Formula & Symmetry & Method & Result & lab value \\
\hline
cubic Laves phase lanthanum dialuminide & #227 & r2SCAN+rVV10 & mean linear thermal expansion at 300 K in the full quasi-harmonic approximation by r2SCAN 11.7 10⁻⁶/K; share of the positive part of the expansion at 300 K that modes with a negative Grüneisen parameter cancel, by r2SCAN with dispersion forces 0.00 % & - \\
Ag4Pd6Mg5Si16 & #216 & r²SCAN & mean linear thermal expansion at 300 K in the full quasi-harmonic approximation by r2SCAN 15.0 10⁻⁶/K; share of the positive part of the expansion at 300 K that modes with a negative Grüneisen parameter cancel, by r2SCAN 0.00 % & - \\
Al4Cu3Co & #123 & r²SCAN & mean linear thermal expansion at 300 K in the full quasi-harmonic approximation by r2SCAN 15.1 10⁻⁶/K; share of the positive part of the expansion at 300 K that modes with a negative Grüneisen parameter cancel, by r2SCAN 0.00 % & - \\
CaScPd2 & Fm-3m & r²SCAN & mean linear thermal expansion at 300 K in the full quasi-harmonic approximation by r2SCAN 19.8 10⁻⁶/K; share of the positive part of the expansion at 300 K that modes with a negative Grüneisen parameter cancel, by r2SCAN 0.00 % & - \\
AlSiTe3 & #162 & r2SCAN+rVV10 & mean linear thermal expansion at 300 K in the full quasi-harmonic approximation by r2SCAN 11.9 10⁻⁶/K; share of the positive part of the expansion at 300 K that modes with a negative Grüneisen parameter cancel, by r2SCAN 0.00 % & - \\
Zn2SrSb2 & #164 & r2SCAN+rVV10 & mean linear thermal expansion at 300 K in the full quasi-harmonic approximation by r2SCAN 14.7 10⁻⁶/K; share of the positive part of the expansion at 300 K that modes with a negative Grüneisen parameter cancel, by r2SCAN with dispersion forces 1 % & - \\
spinel ZnGa2O4 & Fd-3m & r²SCAN & mean linear thermal expansion at 300 K in the full quasi-harmonic approximation by r2SCAN 6.9 10⁻⁶/K; share of the positive part of the expansion at 300 K that modes with a negative Grüneisen parameter cancel, by r2SCAN 0.00 % & - \\
AlSiP3 & Pnma & r²SCAN & mean linear thermal expansion at 300 K in the full quasi-harmonic approximation by r2SCAN 7.1 10⁻⁶/K; share of the positive part of the expansion at 300 K that modes with a negative Grüneisen parameter cancel, by r2SCAN 0.00 %; lowest thermal expansion in any direction at 300 K by r2SCAN 3.4 10⁻⁶/K; highest thermal expansion in any direction at 300 K by r2SCAN 8.9 10⁻⁶/K & - \\
MoLuO4 & #15 & r²SCAN & mean linear thermal expansion at 300 K in the full quasi-harmonic approximation by r2SCAN 7.4 10⁻⁶/K; share of the positive part of the expansion at 300 K that modes with a negative Grüneisen parameter cancel, by r2SCAN 0.00 % & - \\
Ti2Si2O7 & #12 & r²SCAN & mean linear thermal expansion at 300 K in the full quasi-harmonic approximation by r2SCAN 3.6 10⁻⁶/K; share of the positive part of the expansion at 300 K that modes with a negative Grüneisen parameter cancel, by r2SCAN 13 % & - \\
InAgSeS & #9 & r2SCAN+rVV10 & mean linear thermal expansion at 300 K in the full quasi-harmonic approximation by r2SCAN 3.4 10⁻⁶/K; share of the positive part of the expansion at 300 K that modes with a negative Grüneisen parameter cancel, by r2SCAN 62 %; lowest thermal expansion in any direction at 300 K by r2SCAN -3.4 10⁻⁶/K; highest thermal expansion in any direction at 300 K by r2SCAN 8.0 10⁻⁶/K; thermal expansion along the least expanding axis at 300 K by r2SCAN with dispersion forces -3.4 10⁻⁶/K & - \\
Ga2PbO4 & #40 & r²SCAN & mean linear thermal expansion at 300 K in the full quasi-harmonic approximation by r2SCAN 6.3 10⁻⁶/K; share of the positive part of the expansion at 300 K that modes with a negative Grüneisen parameter cancel, by r2SCAN 5 % & - \\
HfBi2 & Pnnm & r2SCAN+rVV10 & mean linear thermal expansion at 300 K in the full quasi-harmonic approximation by r2SCAN 12.0 10⁻⁶/K; share of the positive part of the expansion at 300 K that modes with a negative Grüneisen parameter cancel, by r2SCAN 0.00 %; adiabatic warming under pressure at 300 K by r2SCAN with dispersion forces 6.49 K/GPa & - \\
rock-salt tin telluride & - & r2SCAN+rVV10 & mean linear thermal expansion at 300 K in the full quasi-harmonic approximation by r2SCAN 32.9 10⁻⁶/K; share of the positive part of the expansion at 300 K that modes with a negative Grüneisen parameter cancel, by r2SCAN 0.00 % & linear thermal expansion coefficient = 21 10⁻⁶/K (cubic, 270 K) \\
La2InTe & Cmcm & r²SCAN & mean linear thermal expansion at 300 K in the full quasi-harmonic approximation by r2SCAN 12.2 10⁻⁶/K; share of the positive part of the expansion at 300 K that modes with a negative Grüneisen parameter cancel, by r2SCAN 0.00 % & - \\